Computed values

sodium germanate (Na2GeO3) in Cm, neutral oxygen interstitial, supercell size: 36 atoms, reference: pure elements
functional: r2SCAN
formation energy: 1.44 eV

RhTeBr in C2/m, ultrathin sheet, N = 3 layers
functional: r2SCAN+D3(BJ)
mean electron effective mass: 0.35 m_e

MgTl2SnS4 in I-42m
functional: HSE06
calculated widest gap near the Fermi level: 1.490 eV
calculated gap between filled and empty levels: 1.490 eV

Sr2MgGa3Al4 in C222, calcium-for-strontium substitution, site fraction 1/6
functional: HSE06
density of states within about 0.4 eV of the Fermi level: 0.218 states/eV per atom